- FrCuO [Cmcm]: LDA (remark: doubtful) average electronic part of the relative permittivity 4.130, n∞ (orientational average) 2.032
- SrSnS₂ [Pmn2₁], (100) surface, 8.3 Å thick: HISS (remark: doubtful: it includes the strain energy of another functional's geometry) surface energy per unit area 0.32 J m⁻²
- BeCd₄SSe₄ [R3m], (112̄0) surface, 8.2 Å thick: r2SCAN surface energy per unit area 0.28 J m⁻²
- TaW₃ [Immm]: r2SCAN unit-cell edge length a 3.194 Å, b 4.517 Å, unit cell dimension c 9.051 Å, ρ 18.63 g cm⁻³, mean nearest-neighbour (NN) spacing 2.750 Å, shortest interatomic distance 2.744 Å
- Ta₂Rh₃ [Fdd2], neutral oxygen interstitial (Oᵢ), supercell of 30 atoms: r2SCAN maximum host-atom displacement Δr_max 0.383 Å
- Ca₂MgInO [P4/mmm]: mBEEF ΔEf -1.37 eV/atom
- HfTi₃Ni₄Si₄ [P4̄3m], neutral antisite nickel on the titanium sublattice (NiTi), supercell of 24 atoms: r2SCAN mean radial shift ⟨Δr⟩ of the defect's first neighbours (negative if inward) -0.015 Å, maximum host-atom displacement Δr_max 0.017 Å
- LaSO [Cmce], (110) surface, 10.7 Å film: PBEsol E_vac − E_VBM 3.54 eV
- Ba2Al4Si3Ge [C222], As substituting for Si (5-fold site), 1 in 9: r2SCAN unit-cell edge length a 6.657 Å, b 6.761 Å, unit cell dimension c 9.969 Å, average distance from the dopant site to its 5 nearest neighbors 2.757 Å, atomic volume change ΔΩ/Ω0 0.806 %
- La₃NPBi [P2₁/m], neutral lanthanum monovacancy (VLa) (5-fold site), supercell of 24 atoms: LDA density of electronic states g(E) within roughly 0.4 eV on either side of the Fermi level 0.528 states/eV per atom
- La₂AgF₈ [C2/m], (010) surface, 5.6 Å thick: PBEsol surface energy per unit area 0.40 J m⁻²
- HfTaS₂Se₂ [Cm], substitutional bismuth on the selenium site (BiSe) (next to 3 Ta), 1 out of 12: r2SCAN density of electronic states g(E) within roughly 0.4 eV on either side of the Fermi level 0.327 states/eV per atom
- Sc₂FeCo₃, (101̄0)-oriented film, ≈8-Å-thick layer, indices in the ordered crystal's lattice basis: r2SCAN net spin moment 1.00 μB per atom
- VCu2 [P6/mmm]: PBEsol density of electronic states g(E) within roughly 0.2 eV on either side of the Fermi level 0.401 states/eV per atom, avg. Fermi velocity vF 3.720 10⁵ m/s
- tetragonal Rh₂CoSb, (100) surface, 7.9 Å thick: rVV10 work function 4.78 eV
- Mg6MnGa2 [P-62m], (10-10) surface, 6.9 Å film: r2SCAN (remark: not the ground state) net spin moment 0.49 μB per atom